Simulation summary

Within RPBE//r2SCAN+rVV10, the reaction Br* + H* → HBr(g) (recombinative desorption) at two neighbouring rebonded atoms at a step's foot (Ge-Br and Ge-H) on stepped Si(001)-(2×1) (rebonded SB steps, otherwise clean) (in-plane supercell area 4.73 nm²) (remark: not checked against measurements; a structure isn't fully relaxed; the steps were kept buckled, though a level form with spins is lower in some methods) is found to have a reaction energy (to the separated products) of 1.63 eV.

the reaction Rh(cod)(Cp)* + O* → Rh(cyclo[CCHCHCHCH])(cod)* + OH* on Rh(211) (cod: 1,5-cyclooctadiene) was studied in optB88-vdW//rev-vdW-DF2 (remark: this method puts whole depositions too far uphill), where its reaction energy (each species adsorbed separately) equals -1.20 eV.